Computed values

[RPBE//r2SCAN+rVV10] MgF2(110) surface, reaction Mg* + 2 F* + CF3COOH(g) → Mg vacancy + MgF(CF3COO)(g) + HF(g) at a top Mg atom (originally bonded to 5 F), simulation cell with a 1.58 nm² cross-section parallel to the surface (remark: r2SCAN+rVV10 missed its lab check on which materials etch): overall reaction energy per atom removed = 4.04 eV
[HSE06-D3(BJ)//r2SCAN+rVV10] solid MnCl2 (R-3m), etch reaction MnCl2(s) + 2 HCOOH(g) → Mn(HCOO)2(g) + 2 HCl(g) (remark: only r2SCAN+rVV10 has a lab check's verdict): overall reaction energy per atom removed = 2.86 eV
[ωB97M-V//r2SCAN+rVV10] amorphous ZrF4, reaction Zr* + 4 F* + 4 HBr(g) → Zr vacancy + ZrBr4(g) + 4 HF(g) at a top Zr atom (originally bonded to 6 F), simulation cell with a 1.39 nm² cross-section parallel to the surface (remark: r2SCAN+rVV10 missed its lab check on which materials etch; one site of one small amorphous model): overall reaction energy per atom removed = 3.82 eV
[RPBE//r2SCAN+rVV10] fluorinated bixbyite Y2O3(111), with 3.1 F per nm², reaction Y* + 3 F* + H2(g) → Y vacancy + YHF2(g) + HF(g) at a top Y atom (originally bonded to 3 O and 3 F), 1.94 nm² cell (remark: r2SCAN+rVV10 missed its lab check on which materials etch): overall reaction energy per atom removed = 8.38 eV
[r2SCAN+rVV10] amorphous HfOF2, reaction Hf* + 4 F* + 2 C2H6(g) → Hf vacancy + HfF2(C2H5)2(g) + 2 HF(g) at a top Hf atom (originally bonded to 6 F), simulation cell with a 1.39 nm² cross-section parallel to the surface (remark: this method missed its lab check on which materials etch; one site of one small amorphous model): overall reaction energy per atom removed = 7.81 eV
[ωB97M-V//r2SCAN+rVV10] HfF4(100) carrying one additional HfF4 formula unit, reaction Hf* + 4 F* + 3 HI(g) → HfFI3(g) + 3 HF(g) at the added Hf atom (originally bonded to 6 F), simulation cell with a 1.52 nm² cross-section parallel to the surface (remark: r2SCAN+rVV10 missed its lab check on which materials etch): overall reaction energy per atom removed = 3.18 eV
[r2SCAN+rVV10] bulk BaF2 (Fm-3m), etch reaction BaF2(s) + CH3OH(g) → BaF(OCH3)(g) + HF(g): overall reaction energy per atom removed = 4.80 eV
[rev-vdW-DF2//r2SCAN+rVV10] solid YF3 (Pnma), etch reaction YF3(s) + 2 HBr(g) → YFBr2(g) + 2 HF(g) (remark: only r2SCAN+rVV10 has a lab check's verdict): overall reaction energy per atom removed = 4.22 eV